Computed values

- MgZrBi2 (R-3m), +0.5% uniaxial strain along [0001]: LDA DOS near EF (about ±0.2 eV) 0.454 states/eV per atom, ⟨vF⟩ 4.765 10⁵ m/s